Simulation summary

Formula  Symmetry  Functional  Result
MgNiCoF₆  P3̄1c, No. 163  r2SCAN+U  rms displacement at 298 K (F, c) 0.094 Å; rms displacement at 298 K (F, perpendicular to c) 0.089 Å
olivine FePO₄  Pnma, No. 62  r2SCAN+U  rms displacement at 298 K (Fe, a) 0.069 Å; rms displacement at 298 K (Fe, b) 0.072 Å; rms displacement at 298 K (Fe, c) 0.072 Å; rms displacement at 298 K (P, a) 0.061 Å; rms displacement at 298 K (P, b) 0.068 Å; rms displacement at 298 K (P, c) 0.070 Å